First-principles data

Crystal; Symmetry; System; Method; Remark; Result
(100) cubic spinel CoFe2O4 surface; -; -; r²SCAN+U; -; "cation-site H2O adsorption energy -1.50 eV; cation-site NH3 adsorption energy -1.37 eV"
FeTiO3; P-1; (001) surface; r²SCAN+U; -; "cation-site H2O adsorption energy -0.77 eV; cation-site NH3 adsorption energy -0.97 eV; E_ads(H2O) − E_ads(NH3) on a metal or metalloid ion 0.20 eV"
(1-10) triclinic Sr7V4Te12O41 surface; P-1, no. 2; -; DFT (r2SCAN); -; "cation-site H2O adsorption energy -0.89 eV; cation-site CO adsorption energy -0.28 eV; E_ads(CO) − E_ads(H2O) on a metal or metalloid ion 0.61 eV"
(101) melilite-type Sr2CoGe2O7 surface; -; -; r²SCAN+U; with the H2O split; "cation-site H2O adsorption energy -1.24 eV; E_ads(H2O) − E_ads(NH3) on a metal or metalloid ion 0.09 eV"
(001) monoclinic Zr3SnO8 surface; P2, no. 3; on: cation; DFT (r2SCAN); with the H2O split; "cation-site H2O adsorption energy -1.73 eV; E_ads(H2O) − E_ads(NH3) on a metal or metalloid ion -0.16 eV"
GaSiO3; P-31m; (10-11) surface; DFT (r2SCAN); with the H2O split; "cation-site H2O adsorption energy -1.36 eV; E_ads(H2O) − E_ads(NH3) on a metal or metalloid ion 0.24 eV"
(010) orthorhombic MgFeTi4O10 surface; Amm2, no. 38; -; r²SCAN+U; -; "cation-site H2O adsorption energy -1.02 eV; cation-site NH3 adsorption energy -1.06 eV; E_ads(H2O) − E_ads(NH3) on a metal or metalloid ion 0.04 eV"
(0001) trigonal SrBi2O6 surface; P-31m, no. 162; -; DFT (r2SCAN); -; "cation-site H2O adsorption energy -1.07 eV; cation-site NH3 adsorption energy -0.95 eV; E_ads(H2O) − E_ads(NH3) on a metal or metalloid ion -0.13 eV"
Tl2Fe2HfMo6O24; P-1; (111) surface; r²SCAN+U; -; "cation-site H2O adsorption energy -1.21 eV; cation-site CO adsorption energy -0.53 eV; E_ads(CO) − E_ads(H2O) on a metal or metalloid ion 0.68 eV"
(001) scheelite ZrGeO4 surface; -; -; DFT (r2SCAN); -; "cation-site H2O adsorption energy -1.00 eV; cation-site NH3 adsorption energy -1.05 eV; E_ads(H2O) − E_ads(NH3) on a metal or metalloid ion 0.05 eV"
alpha-CoV2O6; C2/m; (20-1) surface, on: cation; r²SCAN+U; -; "cation-site H2O adsorption energy -1.22 eV; cation-site NH3 adsorption energy -1.46 eV; E_ads(H2O) − E_ads(NH3) on a metal or metalloid ion 0.24 eV"
(121) orthorhombic YMoO3 surface; Pnma, no. 62; -; r²SCAN+U; with the H2O split; "cation-site H2O adsorption energy -2.30 eV; E_ads(CO) − E_ads(H2O) on a metal or metalloid ion 1.13 eV"